First-principles data

crystal & space group & theory & result \\
\hline
C12H14O4Zn & Cc, #9 & r²SCAN+rVV10 & Bader partial charge averaged over Zn sites 1.41 e; Bader partial charge averaged over H sites 0.01 e; Bader partial charge averaged over C sites 0.30 e; Bader partial charge averaged over O sites -1.27 e \\
CaLaPt2 & Amm2, #38 & r2SCAN meta-GGA & elastic constant C11 112 GPa; elastic constant C12 68.3 GPa; elastic constant C13 71.5 GPa; elastic constant C22 105 GPa; elastic constant C23 50.0 GPa; elastic constant C33 129 GPa \\